Crystal & Space group & Case & Theory & Remark & Result \\
\hline
Hf₄Ti₂TlPbB₁₀ & P3m1, No. 156 & - & DFT (r2SCAN) & - & modulus of rigidity 127 GPa; Young's modulus (Y) 303 GPa \\
BaCa₇Mn₁₅BeP₁₆ & P3m1, No. 156 & (0001) face & DFT (r2SCAN) & may be polar & surface energy γ 1.5 J m-2 \\
SbB₃O₆ & C2, No. 5 & - & DFT (r2SCAN) & - & self-trapping energy EST for electrons 0.80 eV; electron polaron level below the CBM 2.18 eV; self-trapping energy of a metal- or metalloid-centered electron polaron 0.80 eV \\
Cs₂C₁₄Te₃ & P1̄, No. 2 & - & r²SCAN+rVV10 & - & volumetric mass density 3.58 g/cc; energy relative to competing phases 42 meV per atom; E_coh 6.36 eV/atom; DOS at EF 0.06 per eV per atom \\
ZnGa5ZrN7 & P21 & - & DFT (r2SCAN) & - & V/N 12 Å³ per atom \\
CsPaAs2 & R-3m & elements: metals & r²SCAN+rVV10 & - & lowest E_f (antisite pair) 5.88 eV \\
Cd₆GeTe₈ & Imm2, No. 44 & - & r²SCAN+rVV10 & - & magnetization M 0.0 μB per atom \\
Ca4Bi2Se & Fd-3m & - & hybrid DFT (HSE06) & - & calculated smallest direct band-gap energy Eg,dir 0.72 eV; calculated band gap with SOC 0.33 eV \\